Simulation summary

Calculations on cesium mercury niobium bromide (Cs₂HgNbBr₆) (R3̄m) with r2SCAN+rVV10 yield a Vzz(Hg) of -4.70 ×10²¹ V/m², a Hg quadrupolar asymmetry parameter ηQ of 0.14, a size of the Hg NMR quadrupolar coupling CQ of 44.0 MHz and a highest zero-field quadrupole resonance frequency of the Hg nuclei of 22.1 MHz.
Calculations on the Zr-Co-Zn compound ZrCo₆Zn₆ (Immm) with r2SCAN + SOC yield an anisotropy constant K of 0.21 MJ/m³, a magnetocrystalline anisotropy energy of 0.037 meV per magnetic atom, a magnetocrystalline anisotropy field μ₀H_A of 0.80 T, a magnetic hardness parameter √(K/(μ₀M_s²)) of 0.79 and an upper bound on (BH)_max of 83 kJ/m³.
Calculations on sodium cerium tin sulfide (Na₄Ce₃SnS₈) (R3̄m) with r2SCAN yield a Ce 4f orbital occupancy per atom of 1.1 and an occupied Ce 4f band centre relative to EF of -0.62 eV.
With r2SCAN, we obtain for SrIrO4 (Cmc21) a size of the Ir NMR quadrupolar coupling CQ of 407 MHz and a highest zero-field quadrupole resonance frequency of the Ir nuclei of 229 MHz.
With r2SCAN, we obtain for the 193Ir Mössbauer spectrum of La-Y-Ir compound LaY₂Ir (Pnma) an Ir isomer shift relative to Ir metal of 2.65 mm/s, an electric quadrupole splitting at the iridium nucleus of 5.34 mm/s, a Vzz(Ir) of 33.8 ×10²¹ V/m² and an Ir quadrupolar asymmetry parameter ηQ of 0.38.
With r2SCAN + SOC, we obtain for cesium barium manganese fluoride (CsBa₂Mn₂F₁₁) (I4/mmm) an orbital moment μL of Mn for spins parallel to the a axis of -0.003 μ_B.
Calculations on Nb_W in BaW₂TeO₉ (P2₁) (site at 0.28 0.52 0.26, multiplicity 2, Wyckoff letter a) with r2SCAN with HSE06 band edges yield a zero-phonon line for electron capture in charge state 0 of 3.41 eV, a reorganization energy for electron capture by the q = 0 defect of 1.42 eV, a mean phonon energy of the q → q − 1 electron-capture transition with q = 0 of 49 meV, a lower bound on the HR factor for electron capture at charge 0 of 29.3, a classical electron capture barrier ΔEb (initial charge 0) of 0.70 eV and a PL peak position for radiative electron capture by the 0 charge state of 1.99 eV.
Calculations on Cu₂CdSnTe₂S₂ (Fmm2) with HSE06 + SOC yield an undoped electrical conductivity over relaxation time along the c axis at 300 K of 3.6e-05 ×10¹⁸ per Ω m s, an undoped electrical conductivity over relaxation time along the c axis at 600 K of 0.017 ×10¹⁸ per Ω m s and an undoped electrical conductivity over relaxation time along the c axis at 900 K of 0.18 ×10¹⁸ per Ω m s.
With r2SCAN + SOC, we obtain for La3Mn2Si2N3 (I4/mmm) an orbital moment μL of Mn for spins parallel to the a axis of 0.018 μ_B and an orbital magnetic moment of manganese with spins along [0 1 0.16] of 0.018 μ_B.
With r2SCAN, we obtain for a-Sb₀.₁₃Te₀.₄₉S₀.₃₈ a static dielectric constant ε0 of 21.093.
With r2SCAN+rVV10 with HSE06 band edges, we obtain for Mn_Si in silicon disulfide (P2₁/c) a (+/0) charge transition level above the VBM of 0.63 eV and a (+/0) charge transition level below the CBM of 3.45 eV.
With r2SCAN, we obtain for ZnGe(PO₄)₂ (C2/m) (at a temperature of 300 K) a median group velocity of heat-carrying phonons along the direction of highest thermal conductivity of 2.8 km/s.